First-principles data

When the initial uptake of MoO2Cl2 after the inhibitor pyridine (100 Pa; a full layer wherever it stays) on pair of bare Mo(110) and, as its reference, amorphous TiO2 with 4.1 OH/nm² (partial pressure of the precursor: 10 Pa) is calculated with transition-state theory on r2SCAN+rVV10 (no better than guessing on published processes) (remark: this method missed its lab check on sticking probabilities; first steps on ideal surfaces, not a film's selectivity; one patch of a glass that a learned potential made; this approach missed its lab check on selectivity; uptake on Mo(110) is rough; uptake on TiO2 may be too high), the log10 of the uptake rate on Mo(110) over that on TiO2 (250 °C) is 0.0, the log10 of the uptake rate on Mo(110) over that on TiO2 (400 °C) is 0.0 and the log10 of the uptake rate on Mo(110) over that on TiO2 (550 °C) is -0.2.